compound & space group & system & functional & remark & result \\
\hline
(100) InAu5Sb2 surface & P2_1/m, No. 11 & film 9.7 angstroms in thickness & DFT (r2SCAN) & - & mean distance to the nearest neighbour 2.714 Å; distance between the film's outermost nuclei 8.460 Å; shortest distance between two atoms 2.638 Å \\
(100) MnFe2Ga surface & Immm, No. 71 & film 8.8 angstroms in thickness & DFT (r2SCAN) & - & mean distance to the nearest neighbour 2.516 Å; distance between the film's outermost nuclei 8.345 Å; shortest distance between two atoms 2.433 Å \\
Mg2YGa4 & C2/c & (001) surface, 8.7 Å film & DFT (PBEsol) & - & mean distance to the nearest neighbour 2.625 Å; distance between the film's outermost nuclei 7.643 Å; shortest distance between two atoms 2.438 Å \\
(100) CdHg2STe2 surface & Imm2, No. 44 & film 4.5 angstroms in thickness & DFT (r2SCAN) & - & mean distance to the nearest neighbour 2.622 Å; distance between the film's outermost nuclei 3.894 Å; shortest distance between two atoms 2.454 Å \\
(10-10) Mg2Ir3Sb surface & P-3m1, No. 164 & film 11.5 angstroms in thickness & DFT (r2SCAN) & - & mean distance to the nearest neighbour 2.603 Å; distance between the film's outermost nuclei 10.40 Å; shortest distance between two atoms 2.482 Å \\
Ti4Ga5Sn & P4/m & (110) surface, 17.9 Å film & DFT (r2SCAN) & - & mean distance to the nearest neighbour 2.668 Å; distance between the film's outermost nuclei 16.80 Å; shortest distance between two atoms 2.617 Å \\
(11-20) TlAsTe2 surface & R3m, No. 160 & film 10.4 angstroms in thickness & hybrid DFT (HSE06) & - & mean distance to the nearest neighbour 2.776 Å; distance between the film's outermost nuclei 9.078 Å; shortest distance between two atoms 2.586 Å \\
(11-20) CaCu3 surface & R-3m, No. 166 & film 6.2 angstroms in thickness & DFT (r2SCAN) & - & mean distance to the nearest neighbour 2.505 Å; distance between the film's outermost nuclei 4.066 Å; shortest distance between two atoms 2.381 Å \\
(10-10) CrRh2 surface & P-62m, No. 189 & film 6.1 angstroms in thickness & DFT (r2SCAN) & doubtful & mean distance to the nearest neighbour 2.523 Å; distance between the film's outermost nuclei 4.293 Å; shortest distance between two atoms 2.491 Å \\
(100) ScMnRuSi2 surface & I-4m2, No. 119 & film 7.7 angstroms in thickness & DFT (r2SCAN) & - & mean distance to the nearest neighbour 2.464 Å; distance between the film's outermost nuclei 6.091 Å; shortest distance between two atoms 2.344 Å \\
(010) La2NiSb surface & Pnma, No. 62 & film 4.5 angstroms in thickness & DFT (r2SCAN) & - & mean distance to the nearest neighbour 2.524 Å; distance between the film's outermost nuclei 2.403 Å; shortest distance between two atoms 2.353 Å \\
(100) NiAl2 surface & C2/m, No. 12 & film 12.8 angstroms in thickness & DFT (r2SCAN) & - & mean distance to the nearest neighbour 2.486 Å; distance between the film's outermost nuclei 11.16 Å; shortest distance between two atoms 2.424 Å \\
PdAl2 & - & (110) film, about 15 Å thick, with Cd for the outermost Al & DFT (PBEsol) & - & mean distance to the nearest neighbour 2.533 Å; height between the outermost atoms 13.14 Å; distance from a replaced site to the nearest atom of the rest of the film 2.637 Å \\
(010) Ni6GaAl5 surface & Cmmm, No. 65 & film 18.3 angstroms in thickness & DFT (r2SCAN) & - & mean distance to the nearest neighbour 2.457 Å; distance between the film's outermost nuclei 16.48 Å; shortest distance between two atoms 2.386 Å \\
(11-20) ordered Sn0.5Ge0.5Se0.5Te0.5 surface & R3m, No. 160 & film 4.2 angstroms in thickness & DFT (r2SCAN) & - & mean distance to the nearest neighbour 2.676 Å; distance between the film's outermost nuclei 2.003 Å; shortest distance between two atoms 2.599 Å \\
MoSi2-type Au2Al & I4/mmm & (100) surface, 10.0 Å film & DFT (r2SCAN) & - & mean distance to the nearest neighbour 2.662 Å; distance between the film's outermost nuclei 8.257 Å; shortest distance between two atoms 2.624 Å \\
(100) ordered InP0.4As0.6 surface & I-4m2, No. 119 & film 8.5 angstroms in thickness & hybrid DFT (HSE06) & - & mean distance to the nearest neighbour 2.577 Å; distance between the film's outermost nuclei 7.130 Å; shortest distance between two atoms 2.520 Å \\
(11-20) KIrF6 surface & R-3m, No. 166 & film 3.8 angstroms in thickness & hybrid DFT (HSE06) & - & mean distance to the nearest neighbour 1.988 Å; distance between the film's outermost nuclei 2.560 Å; shortest distance between two atoms 1.869 Å \\
(110) LaPt surface & Fm-3m, No. 225 & film 8.4 angstroms in thickness & DFT (r2SCAN) & - & mean distance to the nearest neighbour 2.864 Å; distance between the film's outermost nuclei 6.455 Å; shortest distance between two atoms 2.846 Å \\
(110) L21 ScPd2Ga surface & - & film 11.1 angstroms in thickness & DFT (r2SCAN) & - & mean distance to the nearest neighbour 2.683 Å; distance between the film's outermost nuclei 9.104 Å; shortest distance between two atoms 2.616 Å \\
Ru2Co3 & C2/m & (100) surface, 3.6 Å film & DFT (r2SCAN) & - & mean distance to the nearest neighbour 2.453 Å; distance between the film's outermost nuclei 2.627 Å; shortest distance between two atoms 2.445 Å \\
(001) ZrTiN surface & C2/m, No. 12 & film 14.8 angstroms in thickness & DFT (r2SCAN) & - & mean distance to the nearest neighbour 2.126 Å; distance between the film's outermost nuclei 12.40 Å; shortest distance between two atoms 2.030 Å \\
BaZn2Sb2 & - & (100)-oriented film, around 13 Å in thickness, indices relative to the ordered structure's axes, outermost Zn exchanged for Cd & DFT (PBEsol) & - & mean distance to the nearest neighbour 2.863 Å; height between the outermost atoms 10.70 Å; distance from a replaced site to the nearest atom of the rest of the film 2.776 Å \\
Ti3Zn2N & P4132 & (001) surface, 6.8 Å film & DFT (r2SCAN) & - & mean distance to the nearest neighbour 2.147 Å; distance between the film's outermost nuclei 6.111 Å; shortest distance between two atoms 1.832 Å \\